Calculated properties

Compound & System & Functional & Remark & Result \\
\hline
gas-phase reaction ZrCl3(OMe) → ZrCl3 + OMe & - & ωB97M-V//PBE0-D3(BJ) & not checked against measurements & ΔH_diss(298 K) of the bond 478.2 kJ/mol; Gibbs free energy change of the reaction at 298 K and 1 bar 430 kJ/mol; Gibbs free energy change of the reaction at 500 K and 1 bar 395 kJ/mol; Gibbs free energy change of the reaction at 700 K and 1 bar 360 kJ/mol \\
the gas-phase reaction Hf(OH)2 → Hf(OH) + OH & - & r²SCAN-D4//PBE0-D3(BJ) & not checked against measurements; spin-orbit coupling is treated only roughly & ΔH_diss(298 K) of the bond 548.5 kJ/mol \\
gas-phase reaction AlCl2(Me-amd) → AlCl(Me-amd) + Cl & Me-amd: N,N'-dimethylacetamidinato & ωB97M-V//PBE0-D3(BJ) & not checked against measurements; a structure keeps a stray imaginary mode & ΔH_diss(298 K) of the bond 531.3 kJ/mol; Gibbs free energy change of the reaction at 298 K and 1 bar 491 kJ/mol; Gibbs free energy change of the reaction at 500 K and 1 bar 463 kJ/mol; Gibbs free energy change of the reaction at 700 K and 1 bar 434 kJ/mol \\
gas-phase reaction GaMe2(OtBu) → GaMe2 + OtBu & - & PBE0-D3(BJ) & not checked against measurements & ΔH_diss(298 K) of the bond 382.8 kJ/mol; reaction entropy ΔSr (298 K, 1 bar) 180 J/(mol K) \\
the gas-phase reaction GeCl3(NMe2) → GeCl2(NMe2) + Cl & - & r²SCAN-D4//PBE0-D3(BJ) & - & ΔH_diss(298 K) of the bond 350.2 kJ/mol \\
gas-phase reaction MnCp(CO)2(NMe3) → MnCp(CO)2 + NMe3 & - & PBE0-D3(BJ) & this method missed its lab check; a ground state's spin is unsure & ΔH_diss(298 K) of the bond 95.7 kJ/mol; reaction entropy ΔSr (298 K, 1 bar) 210 J/(mol K) \\
gas-phase reaction SiH3Et → SiH3 + Et & - & CCSD(T)//PBE0-D3(BJ) & - & ΔH_diss(298 K) of the bond 350.8 kJ/mol \\
gas-phase reaction GaH3 → GaH2 + H & - & ωB97M-V//PBE0-D3(BJ) & not checked against measurements & ΔH_diss(298 K) of the bond 336.7 kJ/mol; Gibbs free energy change of the reaction at 298 K and 1 bar 300 kJ/mol; Gibbs free energy change of the reaction at 500 K and 1 bar 275 kJ/mol; Gibbs free energy change of the reaction at 700 K and 1 bar 249 kJ/mol \\
gas-phase reaction Si(nPr)(NMe2)3 → Si(NMe2)3 + nPr & - & CCSD(T)//PBE0-D3(BJ) & - & ΔH_diss(298 K) of the bond 372.9 kJ/mol \\
gas-phase reaction WMeCl5 → WCl5 + Me & - & PBE0-D3(BJ) & spin-orbit coupling is treated only roughly & ΔH_diss(298 K) of the bond 96.0 kJ/mol; reaction entropy ΔSr (298 K, 1 bar) 153 J/(mol K) \\
gas-phase reaction MoCl4(NH2) → MoCl4 + NH2 & - & ωB97M(2)//PBE0-D3(BJ) & not checked against measurements & ΔH_diss(298 K) of the bond 226.0 kJ/mol \\
gas-phase reaction V(NtBu)(OH)3 → V(NtBu)(OH)2 + OH & - & ωB97M(2)//PBE0-D3(BJ) & not checked against measurements & ΔH_diss(298 K) of the bond 420.6 kJ/mol \\
the gas-phase reaction ZnCpMe → ZnMe + Cp & - & CCSD(T)//PBE0-D3(BJ) & not checked against measurements & ΔH_diss(298 K) of the bond 334.5 kJ/mol \\
gas-phase reaction VCl → V + Cl & - & r²SCAN-D4//PBE0-D3(BJ) & a ground state's spin is unsure & ΔH_diss(298 K) of the bond 481.0 kJ/mol \\
gas-phase reaction SiF3(NH2) → SiF3 + NH2 & - & ωB97M(2)//PBE0-D3(BJ) & not checked against measurements & ΔH_diss(298 K) of the bond 499.6 kJ/mol \\
gas-phase reaction SbCl3(thf) → SbCl3 + THF & thf: tetrahydrofuran & ωB97M(2)//PBE0-D3(BJ) & not checked against measurements; a ligand is only loosely held & ΔH_diss(298 K) of the bond 42.6 kJ/mol \\